formula	space group	system	functional	remark	result
w-indium mononitride	-	Cr incorporated on the In sublattice	r2SCAN	-	no. of unpaired electrons for defect charge +3 0.0; no. of unpaired electrons for defect charge +2 1; no. of unpaired electrons for defect charge +1 2; μ_Cr in the PAW sphere at defect charge state q = +2 1.02 μB; μ_Cr in the PAW sphere at defect charge state q = +1 1.81 μB
α-GeSe	Pnma	Ta on Ge's site	r²SCAN+rVV10	the spin is unsure	no. of unpaired electrons for defect charge +3 0.0; no. of unpaired electrons for defect charge +1 2; no. of unpaired electrons for defect charge 0 3; no. of unpaired electrons for defect charge -1 2; no. of unpaired electrons for defect charge -2 1; μ_Ta in the PAW sphere at defect charge state q = +1 1.12 μB
orthorhombic HfO2 (hafnium dioxide)	#29	Mo interstitial	r2SCAN	the spin is unsure; a lower state may be missing	no. of unpaired electrons for defect charge 0 0.0; μ_Mo in the PAW sphere at defect charge state q = +5 0.70 μB; μ_Mo in the PAW sphere at defect charge state q = +4 1.43 μB; μ_Mo in the PAW sphere at defect charge state q = +3 2.15 μB; μ_Mo in the PAW sphere at defect charge state q = +1 0.77 μB
anatase TiO2	I41/amd	interstitial Cu	r2SCAN	the spin is unsure; a lower state may be missing	no. of unpaired electrons for defect charge +3 0.0; no. of unpaired electrons for defect charge +2 1; no. of unpaired electrons for defect charge +1 0.0; μ_Cu in the PAW sphere at defect charge state q = +2 0.59 μB
B-Ta2O5	C2/c	interstitial Cr	r2SCAN	a lower state may be missing	no. of unpaired electrons for defect charge +6 0.0; no. of unpaired electrons for defect charge +5 1; no. of unpaired electrons for defect charge +4 2; no. of unpaired electrons for defect charge +3 3; no. of unpaired electrons for defect charge +2 2; no. of unpaired electrons for defect charge +1 1
zinc-blende aluminum monophosphide	-	B interstitial	r2SCAN	the spin is unsure; a lower state may be missing	no. of unpaired electrons for defect charge +3 0.0; no. of unpaired electrons for defect charge +2 1; no. of unpaired electrons for defect charge +1 0.0; no. of unpaired electrons for defect charge 0 1; μ_B in the PAW sphere at defect charge state q = +2 0.30 μB; μ_B in the PAW sphere at defect charge state q = 0 0.27 μB
2H-tungsten(IV) selenide	#194	H interstitial	r²SCAN+rVV10	-	no. of unpaired electrons for defect charge +1 0.0; no. of unpaired electrons for defect charge 0 1; no. of unpaired electrons for defect charge -1 0.0; μ_H in the PAW sphere at defect charge state q = 0 0.00 μB
hexagonal boron nitride	-	Li incorporated on the B sublattice	r²SCAN+rVV10	the spin is unsure	no. of unpaired electrons for defect charge 0 2; no. of unpaired electrons for defect charge -1 1; no. of unpaired electrons for defect charge -2 0.0; μ_Li in the PAW sphere at defect charge state q = 0 0.01 μB; μ_Li in the PAW sphere at defect charge state q = -1 0.01 μB